The (001) surface of Ag2In5 [C2/m] (7.1 Å film) was studied in r2SCAN meta-GGA, where its WF equals 4.29 eV. the gamma-TiCu (100) surface [P4/nmm, #129] (thickness t = 9.2 Å) was studied in DFT (PBEsol), where its WF equals 3.70 eV. the ZrTiSi₄ (110) surface [F222, #22] (thickness t = 4.2 Å) was studied in DFT (PBEsol), where its WF equals 3.60 eV. The (100) surface of Co2GeSi [P21] (13.6 Å film) was studied in DFT (PBE), where its WF equals 4.50 eV. the AgCu₂Sn (001) surface [Cmcm, #63] (thickness t = 4.4 Å) was studied in DFT (PBEsol), where its WF equals 4.50 eV. the SrCo₂As₂ (101) surface [I4/mmm, #139] (thickness t = 11.3 Å) was studied in AM05, where its WF equals 4.10 eV. the PtPdSi₂ (010) surface [Pmc2₁, #26] (thickness t = 6.1 Å) was studied in rev-vdW-DF2, where its WF equals 5.19 eV. A (100) film of VO2 (about 9 Å thick, with S for the outermost O) was studied in AM05, where its WF equals 5.65 eV. the Al₂PAs (112̄0) surface [R3̄m, #166] (thickness t = 12.7 Å) was studied in DFT (PBE), where its WF equals 4.68 eV. the Cu₃Al (010) surface [P2₁/m, #11] (thickness t = 4.0 Å) was studied in PBE+D3, where its WF equals 4.40 eV. A free-standing 2D crystal of Nb₃MoS₈ [Cm, #8] (2-layer-thick film) was studied in PBE+D3(BJ), where its WF equals 6.02 eV. the W (111) surface (thickness t = 7.4 Å) was studied in revPBE, where its WF equals 4.16 eV. Experimentally, it has a work function of 4.6 eV ((111) face, clean substrate before CO adsorption). The (001) surface of PdSeS [P21/c] (5.7 Å film) was studied in PW91, where its WF equals 4.92 eV. Within DFT (PBE), the WP (110) surface [I4₁md, #109] (thickness t = 4.5 Å) is found to have a WF of 4.71 eV. the TaNbC₂ (112̄0) surface [P6̄m2, #187] (thickness t = 5.5 Å) was studied in PBE+SOC (remark: doubtful: the k-mesh, or the interpolation on it, may be too coarse), where its WF equals 4.00 eV. the CoNiGeSi (010) surface [P2₁/m, #11] (thickness t = 9.7 Å) was studied in DFT (PBE), where its WF equals 4.36 eV.